Calculated properties

When the Cl_C-P_Si complex in 4H-SiC (4H polytype, charge +1, Cs symmetry, atom: the defect's P, with 3 C and 3 Si as neighbours) is calculated with r2SCAN, the Einstein frequency along the stiffest axis (all other atoms fixed) is 529 cm-1, the Einstein-oscillator wavenumber ν̃_E for one atom vibrating along its second-stiffest axis in an otherwise rigid lattice is 526 cm-1 and the lowest vibrational wavenumber from the single-atom partial Hessian (all other atoms frozen) is 393 cm-1.